Simulation summary

Formula & Space group & System & Theory & Remark & Net moment [μB per atom] \\
\hline
Ba₂CuF₆ & I4/mmm & - & TPSS & - & 0.1 \\
FeGe₂ & P4/mmm & (100)-layered antiferromagnetic order & DFT-HSE06 & - & 0.0 \\
MnAg₃ & Pm3̄m & lattice fixed to that of MnPt₃ & LDA+SOC & - & 1.0 \\
IrCo₂Cu₂Al & Imm2 & - & DFT-PBEsol & - & 0.4 \\
ordered VPtSe₂.₅Te₁.₅ & P3m1 & - & rev-vdW-DF2 & - & 0.2 \\
CrWB₄ & P6/mmm & - & r2SCAN+SOC & - & 0.4 \\
U₂Ir₂In & P4/mbm & - & DFT-PBEsol & - & 0.2 \\
RhCoRu₂Ni₂ & Cm & at p = 4 GPa & DFT-HSE06 & doubtful: the run may have ended in a false, metastable or unconverged electronic or spin state & 1.1 \\
Fe2Pb & P-3m1 & - & TASK & - & 1.8 \\
ReNi₇ & Fm3̄m & - & DFT-r2SCAN & - & 0.4 \\
MnN & I4/mmm & -1% biaxial strain in the (001) plane & DFT (LDA) & - & 0.0 \\
Ru6Cd5P & Immm & - & DFT-r2SCAN & - & 0.4 \\
Pt₂PdMn₃ & P3m1 & - & r2SCAN+rVV10 & not the ground state & 2.1 \\
V2Sn3S6Se4 & P3m1 & +1% uniaxial strain along [11-20] & r2SCAN+D3(BJ) & - & 0.1 \\
InMn₄NiSe₈ & F4̄3m & - & HSE12 & doubtful & 1.1 \\
RhCo₃Ni₂ & Amm2 & (001) biaxial strain, ε∥ = +2.4%, ε⊥ = 0 & DFT-PBEsol & - & 1.2 \\